Computed values

When Ta on Ga's site in zinc-blende GaAs [F-43m] (charge +1, spin 1/2, about D2d symmetry, nucleus: As with 3 Ga at 2.48 to 2.50 Å and 1 Ta at 2.50 Å, 2.5 Å from the atom with the most spin, mean of 4 alike) is calculated with PBEsol on HSE06 geometries (remark: the isotropic part lacks core polarization; in a test radical the isotropic part was over 25% off the all-electron value), the isotropic ⁷⁵As hyperfine coupling a is -33.3 MHz and the axial ⁷⁵As hyperfine coupling b (A∥ = a + 2b) is -2.59 MHz.